Calculated properties

Formula  Symmetry  Theory  Remark  Result
Li2TaNbO6  C2/m  DFT (PBEsol)  doubtful: it includes the strain energy of another functional's geometry  formation energy -2.63 eV/atom
Sr3Nb2HfO9  P-3m1  DFT (PBEsol)  -  theoretical density 6.457 g/cm^3; mean nearest-neighbor separation 2.180 Å; cell parameter a 5.724 Å; lattice parameter c 6.991 Å; average distance from the Hf site to its 6 nearest neighbors 2.049 Å